{"compound": "C6H12Li2O12S2", "space_group": "P-1, No. 2", "method": "HSE06", "optical dielectric constant": 2.61, "refractive index n": 1.62, "n_max − n_min": 0.230, "reflectance in the transparent region below the gap": 0.055, "electronic polarizability [Å³ per formula unit]": 25.0}
{"compound": "MgCd4Se5", "space_group": "R3m, No. 160", "system": "conduction electrons", "method": "HSE06 + SOC", "peak thermoelectric power factor per relaxation time at room temperature [×10¹⁰ W/(m K² s)]": 1.5, "peak thermoelectric power factor per relaxation time at 600 K [×10¹⁰ W/(m K² s)]": 3.9, "peak thermoelectric power factor per relaxation time at 900 K [×10¹⁰ W/(m K² s)]": 6.9}
{"compound": "phosphonium bromide", "space_group": "P4/nmm, No. 129", "method": "r2SCAN+rVV10", "r.m.s. amplitude of thermal vibration of P along the c-axis at T = 298 K [Å]": 0.142, "298 K rms displacement ⟨u_⊥c²⟩^(1/2) of phosphorus atoms [Å]": 0.153, "r.m.s. amplitude of thermal vibration of H along the c-axis at T = 298 K [Å]": 0.210, "298 K rms displacement ⟨u_⊥c²⟩^(1/2) of hydrogen atoms [Å]": 0.210, "r.m.s. amplitude of thermal vibration of Br along the c-axis at T = 298 K [Å]": 0.140, "298 K rms displacement ⟨u_⊥c²⟩^(1/2) of bromine atoms [Å]": 0.150}
{"compound": "gamma-lithium iodate", "method": "r2SCAN", "maximum thickness-shear electromechanical coupling coefficient k² [%]": 45.3, "maximum effective transverse piezoelectric stress constant of a clamped thin film [C/m²]": 0.73, "maximum energy harvesting figure of merit [GPa]": 6.1}
{"compound": "Mg2MnTe3", "space_group": "Cc, No. 9", "system": "T = 300 K", "method": "r2SCAN+rVV10", "κ_L [W/(m K)]": 9.5, "lattice thermal conductivity without isotope scattering [W/(m K)]": 9.7, "polycrystalline lattice thermal conductivity (100 nm grain size) [W/(m K)]": 4.0, "lattice component of thermal diffusivity [mm²/s]": 7.9, "constant-volume heat capacity [MJ/(m³ K)]": 1.20, "mode-heat-capacity-weighted average anharmonic linewidth as a percentage of frequency": 1.0}
{"compound": "rhombohedral sodium hexafluoroarsenate", "method": "r2SCAN", "position of the strongest infrared absorption band [cm^-1]": 676, "absolute infrared intensity of the most intense band [km/mol]": 615, "sum of IR intensities [km/mol]": 1465, "ω_LO,max [cm^-1]": 745}
{"compound": "Ba3SnS5", "space_group": "I4/mcm, No. 140", "method": "r2SCAN+rVV10", "remark": "has imaginary modes", "maximum imaginary frequency in the phonon spectrum (given as negative) [cm^-1]": -55, "highest phonon frequency ω_max [cm^-1]": 423, "highest zone-center longitudinal optical phonon frequency [cm^-1]": 423}
{"compound": "CsCl-type LuCd", "space_group": "Pm-3m", "method": "r2SCAN", "ħω_max [meV]": 16}
{"compound": "CN", "space_group": "Pnnm, No. 58", "method": "r2SCAN", "ω_LO,max [cm^-1]": 1413}
{"compound": "orthorhombic barium metaniobate", "space_group": "C2221, No. 20", "method": "r2SCAN", "O rms displacement from equilibrium along a, ⟨u_a²⟩^(1/2), at 298 K [Å]": 0.085, "root mean square displacement (RMSD) of O along the crystallographic b axis at 298 K [Å]": 0.088, "r.m.s. amplitude of thermal vibration of O along the c-axis at T = 298 K [Å]": 0.091}
{"compound": "CoSb2-type rhodium diphosphide", "system": "T = 600 K", "method": "r2SCAN", "intragrain lattice thermal conductivity along a for a grain size of 100 nm [W/(m K)]": 10, "single-grain lattice thermal conductivity κ_l (b axis, 100 nm grain) [W/(m K)]": 12, "intragrain lattice thermal conductivity along c for a grain size of 100 nm [W/(m K)]": 12}
{"compound": "ZnGa4As4S", "space_group": "R3m, No. 160", "system": "T = 300 K", "method": "r2SCAN", "50% quantile of the κ_L-weighted phonon frequency distribution [cm^-1]": 49, "90% quantile of the κ_L-weighted phonon frequency distribution [cm^-1]": 110}
{"compound": "BiRuSe", "space_group": "P21/c, No. 14", "system": "hole-type charge carriers", "method": "r2SCAN + SOC", "remark": "The undoped crystal's own electrons and holes change the coefficient by 10 μV/K or more up to 10¹⁹ per cm³ at 600 K and up to 10²⁰ at 900 K, and the second set's often at heavier doping and lower temperature too. Those values, of which some even have their sign reversed, hang on the gap, and on giving electrons and holes the same relaxation time. r2SCAN usually makes a gap too narrow. HSE06 gives these bands a gap of 0.80 eV", "Seebeck coefficient (1e+18 cm⁻³ doping, 600 K) [μV K⁻¹]": 6, "Seebeck coefficient (1e+19 cm⁻³ doping, 600 K) [μV K⁻¹]": 418, "Seebeck coefficient (1e+20 cm⁻³ doping, 600 K) [μV K⁻¹]": 303, "Seebeck coefficient (1e+21 cm⁻³ doping, 600 K) [μV K⁻¹]": 137}
{"compound": "Hf2ZrSe6", "space_group": "C2/m", "system": "holes", "method": "r2SCAN + SOC", "remark": "The undoped crystal's own electrons and holes change the coefficient by 10 μV/K or more up to 10¹⁸ per cm³ at 600 K and up to 10¹⁹ at 900 K, and the second set's often at heavier doping and lower temperature too. Those values hang on the gap, and on giving electrons and holes the same relaxation time. r2SCAN usually makes a gap too narrow. HSE06 gives these bands a gap of 0.77 eV", "Seebeck coefficient (1e+18 cm⁻³ doping, 900 K) [μV K⁻¹]": 2, "Seebeck coefficient (1e+19 cm⁻³ doping, 900 K) [μV K⁻¹]": 200, "Seebeck coefficient (1e+20 cm⁻³ doping, 900 K) [μV K⁻¹]": 226, "Seebeck coefficient (1e+21 cm⁻³ doping, 900 K) [μV K⁻¹]": 87}
{"compound": "Cd2Ge2AsP3", "space_group": "C2, No. 5", "system": "hole-type charge carriers", "method": "r2SCAN + SOC", "remark": "The undoped crystal's own electrons and holes change the coefficient by 10 μV/K or more up to 10¹⁸ per cm³ at 900 K, and the second set's often at heavier doping and lower temperature too. Those values hang on the gap, and on giving electrons and holes the same relaxation time. r2SCAN usually makes a gap too narrow. HSE06 gives these bands a gap of 1.34 eV", "Seebeck coefficient (1e+18 cm⁻³ doping, 600 K) [μV K⁻¹]": 542, "Seebeck coefficient (1e+19 cm⁻³ doping, 600 K) [μV K⁻¹]": 351, "Seebeck coefficient (1e+20 cm⁻³ doping, 600 K) [μV K⁻¹]": 196, "Seebeck coefficient (1e+21 cm⁻³ doping, 600 K) [μV K⁻¹]": 91}
{"compound": "Ba3Fe2TiO9", "space_group": "P63mc, No. 186", "system": "T = 600 K", "method": "r2SCAN+U", "50% quantile of the κ_L-weighted phonon frequency distribution [cm^-1]": 59, "90% quantile of the κ_L-weighted phonon frequency distribution [cm^-1]": 250}
{"compound": "Ca2GeS4", "space_group": "Pnma, No. 62", "system": "conduction electrons", "method": "r2SCAN + SOC", "peak thermoelectric power factor per relaxation time at room temperature [×10¹⁰ W/(m K² s)]": 9.4, "peak thermoelectric power factor per relaxation time at 600 K [×10¹⁰ W/(m K² s)]": 18, "peak thermoelectric power factor per relaxation time at 900 K [×10¹⁰ W/(m K² s)]": 25}
{"compound": "Cd2TeS", "space_group": "P3m1, No. 156", "method": "r2SCAN+rVV10 and r2SCAN", "α_e": 0.391, "polaron binding energy for electrons [meV]": 11, "electron polaron effective mass [m_0]": 0.12, "dimensionless Fröhlich hole–phonon coupling constant": 0.913, "polaronic binding energy of a hole [meV]": 26, "hole polaron effective mass [m_0]": 0.83}
{"compound": "Fe2InSnO6", "space_group": "P1, No. 1", "method": "r2SCAN+U", "highest phonon frequency ω_max [cm^-1]": 657, "highest zone-center longitudinal optical phonon frequency [cm^-1]": 651, "⟨ω_ph⟩ [cm^-1]": 342, "Debye temperature θ_D from the average phonon frequency [K]": 655, "largest phonon band gap [cm^-1]": 0, "ZPVE [meV/atom]": 63.5}
{"compound": "potassium magnesium chloride", "space_group": "P4/mbm, No. 127", "system": "hole-type charge carriers", "method": "HSE06 + SOC", "Seebeck coefficient (1e+18 cm⁻³ doping, 300 K) [μV K⁻¹]": 655, "Seebeck coefficient (1e+19 cm⁻³ doping, 300 K) [μV K⁻¹]": 458, "Seebeck coefficient (1e+20 cm⁻³ doping, 300 K) [μV K⁻¹]": 268, "Seebeck coefficient (1e+21 cm⁻³ doping, 300 K) [μV K⁻¹]": 106}
{"compound": "Zr3O3N2", "space_group": "Cmcm", "method": "r2SCAN", "temperature coefficient of the conduction band edge at room temperature (fixed lattice) [meV/K]": -0.11, "zero-point shift ΔE_CBM excluding lattice expansion [meV]": -174, "conduction band edge shift at room temperature (fixed lattice) [meV]": -188}
{"compound": "ScWN3", "space_group": "P21/m, No. 11", "method": "HSE06", "optical dielectric constant": 7.01, "refractive index n": 2.65, "n_max − n_min": 0.375, "reflectance in the transparent region below the gap": 0.204, "electronic polarizability [Å³ per formula unit]": 10.8}
{"compound": "zircon erbium orthovanadate", "system": "T = 300 K", "method": "r2SCAN", "50% quantile of the κ_L-weighted phonon frequency distribution [cm^-1]": 65, "90% quantile of the κ_L-weighted phonon frequency distribution [cm^-1]": 184}
{"compound": "TlSbP2S6", "space_group": "P21, No. 4", "method": "r2SCAN+rVV10", "highest phonon frequency ω_max [cm^-1]": 666, "highest zone-center longitudinal optical phonon frequency [cm^-1]": 666, "⟨ω_ph⟩ [cm^-1]": 234, "Debye temperature θ_D from the average phonon frequency [K]": 449, "largest phonon band gap [cm^-1]": 70, "ZPVE [meV/atom]": 43.5}